{"compound": "Fe2Ga2S5", "space_group": "P63/mmc", "system": "(0001) surface", "method": "r2SCAN+rVV10", "work function [eV]": 4.18}
{"compound": "MoReSi3 (110)", "space_group": "#107", "method": "DFT (r2SCAN)", "work function [eV]": 4.60}
{"compound": "Hf2BN", "space_group": "P63/mmc", "system": "(10-18) surface", "method": "DFT (r2SCAN)", "work function [eV]": 3.46}
{"compound": "NiInSb2 (103)", "space_group": "#122", "system": "non-spin-polarized", "method": "r2SCAN+rVV10", "work function [eV]": 4.51}
{"compound": "BaTaO3 (110)", "space_group": "#221", "method": "r2SCAN+rVV10", "work function [eV]": 3.27}
{"compound": "KHf2Ti2N5", "space_group": "C2/m", "system": "(001) surface", "method": "DFT (PBEsol)", "work function [eV]": 1.61}
{"compound": "ScTi2Mo2Tc2 (11-20)", "space_group": "#166", "method": "DFT (r2SCAN)", "work function [eV]": 4.47}
{"compound": "LaCoAl (40-1)", "space_group": "#12", "system": "non-spin-polarized", "method": "DFT (PBEsol)", "work function [eV]": 3.06}
{"compound": "Y2GeSi (012)", "space_group": "#11", "method": "DFT (r2SCAN)", "work function [eV]": 3.65}
{"compound": "ZrRuB (201)", "space_group": "#51", "method": "DFT (PBEsol)", "work function [eV]": 4.17}
{"compound": "VMnP (112)", "space_group": "#129", "method": "r2SCAN+rVV10", "work function [eV]": 4.33}
{"compound": "LiCr4N5 (101)", "space_group": "#87", "method": "DFT (r2SCAN)", "work function [eV]": 4.15}
{"compound": "Ca2Y3O2N2H (001)", "space_group": "#139", "method": "r2SCAN+rVV10", "work function [eV]": 2.63}
{"compound": "WCo6Ge (110)", "space_group": "#225", "method": "DFT (r2SCAN)", "work function [eV]": 4.54}
{"compound": "RhCuAl2 (211)", "space_group": "#225", "method": "DFT (r2SCAN)", "work function [eV]": 4.48}
{"compound": "Ti3Bi (112)", "space_group": "#139", "method": "DFT (PBEsol)", "work function [eV]": 4.01}